DFT results

Y2CuZnAs2O2 (P-4m2), +2.4% biaxial strain in the (110) plane; r²SCAN+D3(BJ); electronic density of states near the Fermi level (within about 0.2 eV): 0.173 states/eV per atom; energy difference ΔE with respect to the unstrained lattice: 9.196 meV/atom; avg. in-plane stress (+ = tension): 3.578 GPa
tetragonal Ba<sub>2</sub>SrCaSb<sub>2</sub> (P-4m2, tetragonal); r²SCAN-L; average volume per atom: 38.6 A^3/atom